Simulation summary

GGA-PBEsol gives the (110) surface of ScZrInGa (P4mm) (4.3 Å film) a surface energy of 1.32 J/m2.

r²SCAN predicts that the (110) surface of K2NaIrH6 (Fm-3m) (8.5 Å film) has an electron affinity of 2.06 eV.

GGA-PBEsol gives Fe5B2Si (Fmmm) a lattice constant a of 7.692 Å, a lattice constant b of 7.694 Å and a lattice constant c of 10.10 Å.

PET-OMat-S (machine-learned potential) gives the (101) surface of NiAuSn4 (P4/mmm) (3.7 Å film) a surface energy of 0.43 J/m2.

GGA-PBEsol gives Pb3CdS4 (1 0 0) (Imm2) (8.1 Å thick layer) a surface energy of 0.29 J/m2.

MACE-MPA-0 (machine-learned potential) predicts that the B_i^0 defect in Mg2PtPd3 (Cmmm) (36-atom host supercell, chemical potentials taken from the elemental phases) has a formation energy of 0.63 eV.

GGA-PBEsol gives a neutral C interstitial in ZrIr2Cu (P4/mmm) (32-atom cell) a density of states within about 0.4 eV of the Fermi level of 0.436 states/eV per atom.

SevenNet-l3i5 (machine-learned potential) predicts that Zr4ZnGaC2 (P-6m2) (remark: without LO-TO splitting) has a highest zone-center phonon frequency of 489 cm-1.

HSEsol gives a film, in (110) orientation, of Sc2CoGa (ca. 9 Å thick, outermost gallium exchanged for ruthenium) a net magnetic moment of 0.31 μB/atom.

HISS predicts that LaCu2F6 (0 1 0) (C2/m) (4.1 Å thick layer) (remark: doubtful: the cells may be in different spin or electronic states, so their differences needn't come from the stated change) has a theoretical band gap of 0.72 eV.

r²SCAN gives the (110) surface of Rb2MnCu2Te4 (C2/m) (7.6 Å film) a surface energy of 0.30 J/m2.

LAK gives RbPt2S3 (R-3m) (remark: doubtful: it includes the strain energy of another functional's geometry) a formation energy of -0.90 eV/atom.

GGA-PBEsol predicts that TiRu3RhAl3 (P4mm) has an elastic constant C44 of 109.0 GPa, a Poisson's ratio (Hill average) of 0.280, a longitudinal speed of sound in a polycrystal of 6.706 km/s, a transverse speed of sound in a polycrystal of 3.705 km/s and an elastic Debye temperature of 516.7 K.

HSE gives a neutral O vacancy in CaTiO3 (R-3) (40-atom cell) a largest shift of a host atom of 0.110 Å.

GGA-PBEsol gives MgSc5Se6 (C2/m) an elastic Debye temperature of 353.6 K.

HSE predicts that Ca3LaPd4 (P4/mmm) has a density of states within about 0.4 eV of the Fermi level of 0.308 states/eV per atom.

BEEF-vdW gives MgCu2SiS2Se2 (1 1 0) (Fmm2) (8.3 Å thick layer) (remark: doubtful: it includes the strain energy of another functional's geometry) a surface energy of 0.70 J/m2.

GGA-PBEsol predicts that the In_Pd defect (site 2 of 3) in Zr3Pd4 (R-3) (1 out of 16) has a substitution energy of 0.91 eV.

HSE06+D3(BJ) predicts that a 2D form of InSb2Se (R3m) (2 monolayers) has a theoretical band gap of 0.00 eV.

PET-OMat-S (machine-learned potential) predicts that CoPtCu2 (1 0 0) (I4/mmm) (5.5 Å thick layer) has a surface energy of 1.83 J/m2.

mBEEF predicts that CdSnBi2 (I-42d) (remark: doubtful: it includes the strain energy of another functional's geometry) has a formation energy of 0.01 eV/atom.

HSE gives FeCoPt2 (I4/mmm) (remark: doubtful: it includes the strain energy of another functional's geometry) a formation energy of -0.55 eV/atom.

EAM (force field) predicts that NiAg2Al5 (R3m) has a volume of 16.1 Å³/atom.

mBEEF predicts that the Bi_Se defect (site 2 of 5) in Hf4S3Se5 (Pm) (1 out of 10) (remark: doubtful) has a net spin moment of the cell of 0.113 μB and a largest spin moment on one atom of 0.031 μB.

HSE gives TaNiSi (11-20) (R-3m) (5.8 Å thick layer) a theoretical band gap of 0.00 eV.

rev-vdW-DF2 gives the Ta_Zr defect (site 1 of 2) in Zr4SnS8 (R-3m) (1 out of 8) (remark: doubtful: it includes the strain energy of another functional's geometry) a substitution energy of 2.03 eV.

DFT-LDA predicts that the V_W^0 defect (next to 2 Se, 4 Te and 2 W) in a sheet of W2SeTe3 (36-atom host supercell, chemical potentials taken from the elemental phases) (remark: doubtful: it includes the strain energy of another functional's geometry) has a formation energy of 2.14 eV.

HSE gives WMoC (10-10) (P-3m1) (7.9 Å thick layer) a density of states within about 0.2 eV of the Fermi level of 0.488 states/eV per atom.

r²SCAN predicts that the V_Pd^0 defect in PtPd3Ga4 (R3) (supercell of 32 atoms) has a density of states within about 0.4 eV of the Fermi level of 0.268 states/eV per atom.

r²SCAN predicts that Al2Si2SO5 (Cm) (remark: doubtful) has a mean electron effective mass of 1.16 m_e.

MACE-MPA-0 (machine-learned potential) gives AlSnS2 (R-3m) a formation energy of -0.75 eV/atom.

SevenNet-0 (machine-learned potential) predicts that FePt5 (10-10) (P-62m) (4.1 Å thick layer) has a surface energy of 1.71 J/m2.